Calculated properties

transition-state theory on HSE06-D3(BJ)//r2SCAN+rVV10 predicts that the reaction O-H* + Si(OH)(OtBu)3 → O-Si(OH)(OtBu)2* + tBuOH (Si(OH)(OtBu)3 = tris(tert-butoxy)(hydroxy)silane) on a-SiO2 slab with 4.1 surface OH per nm² (cell footprint 1.45 nm², gas pressure set to 10 Pa) (remark: r2SCAN+rVV10 missed its lab check on sticking probabilities; one patch of a glass that a learned potential made; the slab has a lower form; with estimated vibrations) has a base-10 logarithm of the per-site net rate in s⁻¹ at 150 °C, assuming no competing reactions of -6.3, a base-10 logarithm of the per-site net rate in s⁻¹ at 250 °C, assuming no competing reactions of -3.8, a base-10 logarithm of the per-site net rate in s⁻¹ at 350 °C, assuming no competing reactions of -3.8 and a base-10 logarithm of the per-site net rate in s⁻¹ at 450 °C, assuming no competing reactions of -3.9.